Calculated properties

MACE-MPA-0 (machine-learned potential) run on orthorhombic Ga₃AlP₃As (Pmm2), Te-for-P substitution (TeP) (site 3 of 6), 1 in 12 finished: substitution energy = 0.42 eV
optB86b-vdW run on cinnabar-type mercuric telluride, Zr-for-Hg substitution (ZrHg), 1 in 12 (remark: doubtful: it includes the strain energy of another functional's geometry) finished: substitution energy = -0.91 eV
DFT-PBEsol run on trigonal In₅AlSb₆ (P3m1), Te-for-Sb substitution (TeSb) (site 4 of 6), 1 in 18 (remark: doubtful) finished: substitution energy = 0.09 eV
hybrid DFT (HSE06) run on trigonal Pt₂In₃ (P-3m1), Pb-for-In substitution (PbIn) (6-fold site), 1 in 18 finished: substitution energy = 1.23 eV
DFT-PBEsol run on orthorhombic RhCo₂Ni₃Al₆ (Amm2), Pd-for-Co substitution (PdCo) (site 2 of 2), 1 in 4 finished: substitution energy = -0.27 eV
DFT (r2SCAN) run on tetragonal Co₂HfSi₂ (I4/mmm), Sb-for-Co substitution (SbCo), 1 in 10 finished: substitution energy = 4.59 eV
hybrid DFT (HSE06) run on C15 TiCo2 (Fd-3m), Ir substituting for Co, 1 in 16 finished: substitution energy = -1.42 eV
DFT (r2SCAN) run on D024 TiPd₃ (P6₃/mmc), Sb-for-Ti substitution (SbTi) (site 2 of 2), 1 in 12 finished: substitution energy = 1.27 eV
BEEF-vdW run on cubic perovskite BZO, Y-for-Ba substitution (YBa), 1 in 8 (remark: doubtful: it includes the strain energy of another functional's geometry) finished: substitution energy = 1.77 eV
DFT (r2SCAN) run on AuAl (Cmcm), Cd substituting for Al, 1 in 12 finished: substitution energy = 0.49 eV
hybrid DFT (HSE06) run on monoclinic Na₂In₂SiS₆ (Cc), Se-for-S substitution (SeS) (site 1 of 6), 1 in 24 finished: substitution energy = 0.11 eV
r2SCAN-L run on orthorhombic TaIr (Pmma), Cu-for-Ir substitution (CuIr) (site 1 of 2), 1 in 12 (remark: doubtful: it includes the strain energy of another functional's geometry) finished: substitution energy = 1.48 eV
optB88-vdW run on 2H-niobium disulphide (P6₃/mmc), I-for-S substitution (IS), 1 in 16 (remark: doubtful: it includes the strain energy of another functional's geometry) finished: substitution energy = 0.36 eV
DFT (r2SCAN) run on hexagonal Zr₅Sn₃Si (P6₃/mcm), In-for-Sn substitution (InSn), 1 in 12 finished: substitution energy = 0.69 eV
DFT (r2SCAN) run on monoclinic PbBiO₂Cl (P2₁/m), As-for-Bi substitution (AsBi), 1 in 8 finished: substitution energy = 0.76 eV
SevenNet-0 (machine-learned potential) run on monoclinic La₂Cu₂O₅ (Cm), N-for-O substitution (NO) (5-fold site), 1 in 20 finished: substitution energy = 3.63 eV
DFT-PBEsol run on Au3Cu (Pmmn), Ag substituting for Au (site 2 of 2), 1 in 24 finished: substitution energy = 0.00 eV
PBEsol+D3(BJ) run on tetragonal MgLa₂Sn₉ (P4/mmm), Pb-for-Sn substitution (PbSn) (site 3 of 4), 1 in 18 (remark: doubtful: it includes the strain energy of another functional's geometry) finished: substitution energy = 0.33 eV
DFT (r2SCAN) run on tetragonal Zr₂AgSe₄ (I4₁/amd), W-for-Zr substitution (WZr), 1 in 8 finished: substitution energy = 3.59 eV
DFT (r2SCAN) run on orthorhombic Ga₄NAs₃ (Amm2), Si-for-Ga substitution (SiGa) (next to 2 N), 1 in 16 finished: substitution energy = -0.20 eV
DFT-PBEsol run on rhombohedral RbScTe₂ (R3m), Se-for-Te substitution (SeTe) (site 2 of 2), 1 in 14 finished: substitution energy = -0.60 eV
DFT (LDA) run on triclinic In₂Al₄N₃P₃ (P1), Cd-for-In substitution (CdIn) (site 1 of 2), 1 in 4 (remark: doubtful: it includes the strain energy of another functional's geometry) finished: substitution energy = -0.07 eV
PET-OMat-S (machine-learned potential) run on orthorhombic Al₇P₆As (Imm2), Sn-for-Al substitution (SnAl) (site 1 of 4), 1 in 14 finished: substitution energy = 1.49 eV
DFT-PBEsol run on rhombohedral LaY₃O₆ (R3), Sr-for-La substitution (SrLa), 1 in 4 finished: substitution energy = 3.65 eV
DFT-PBEsol run on rhombohedral Na₂Li₂CaBi₂ (R-3m), Si-for-Bi substitution (SiBi), 1 in 8 finished: substitution energy = 1.87 eV
DFT-PBEsol run on monoclinic Cu₆Zn₅Ge (P2/m), Co-for-Cu substitution (CoCu) (next to 4 Cu, 2 Ge and 6 Zn), 1 in 12 (remark: doubtful: it relaxed to a cell whose proportions differ from the given one's by over 8%) finished: substitution energy = -0.02 eV
DFT-PBEsol run on orthorhombic VMoPtNi (Pmmm), Ti-for-vanadium substitution (Ti_V), 1 in 8 finished: substitution energy = -0.58 eV
PBEsol+D3 run on tetragonal RbMgBi (P4/nmm), Sb-for-Bi substitution (SbBi), 1 in 8 (remark: doubtful: it includes the strain energy of another functional's geometry) finished: substitution energy = -0.25 eV
r2SCAN+SOC run on tetragonal Pd₁₂AuIn₃ (P4/mmm), Zn-for-In substitution (ZnIn) (site 2 of 2), 1 in 6 (remark: doubtful: it includes the strain energy of another functional's geometry) finished: substitution energy = 0.69 eV
DFT (r2SCAN) run on B2 CoFe (Pm-3m), Ag substituting for Fe, 1 in 16 finished: substitution energy = 1.79 eV
DFT-PBEsol run on Ge3Si5 (I-42m), Ga substituting for Ge (site 1 of 2), 1 in 12 finished: substitution energy = 0.48 eV
DFT-PBEsol run on In3GaS4Te2 (Cm), As substituting for S (site 4 of 4), 1 in 12 finished: substitution energy = 1.46 eV